DFT results

Ga_Mo in MoSi2(10-11) (hexagonal, Si termination, site depth 1.2 Å) (Ga displaced from the lattice site after relaxation) was studied in r2SCAN+rVV10 on rescaled rev-vdW-DF2 geometries (remark: the same calculation in rev-vdW-DF2 missed its lab check on pure metals), where its substitution energy of Ga for Mo (Ga referenced to gas-phase GaH3 minus 3/2 H2, Mo to solid Mo) equals 0.24 eV and its segregation energy relative to the equivalent site 4.6 Å below the surface (negative if this site is favored) equals -2.39 eV.
Within rev-vdW-DF2, O-substituted C54-TiSi2(131) (one Ti site, 4.6 Å below the Si/Ti-terminated surface) (oxygen atom shifts off its nominal site on relaxing, crystal axes a < b < c) (remark: this method missed its lab check on pure metals) is found to have a substitutional formation energy E_f (μ_O from gaseous H2O minus H2, μ_Ti from bulk solid Ti) of 3.28 eV.
the NiSi(111) slab with one Ti atom substituted at the Si site 4.9 Å below its Ni/Si-terminated surface (lattice parameters b < a < c) was studied in rev-vdW-DF2 (remark: this method missed its lab check on pure metals), where its substitution energy E_sub (Ti on the Si site, elemental solid reference states) equals 0.54 eV.
Within BEEF-vdW on rescaled rev-vdW-DF2 geometries, F substituting for one Mo atom at a depth of 4.6 Å in Mo(100) (F displaced from the lattice site after relaxation) (remark: the same calculation in rev-vdW-DF2 missed its lab check on pure metals) is found to have a F-for-Mo substitutional energy with μ(F) = E(HF, gas) − ½E(H2, gas) and μ(Mo) = E(solid Mo) per atom of 4.19 eV.